DFT results

According to HSE06@PBE, ZnHgS$_2$ in R3m, #160 (+3% biaxial strain parallel to (0001)) has a calculated direct band gap of 1.234 eV.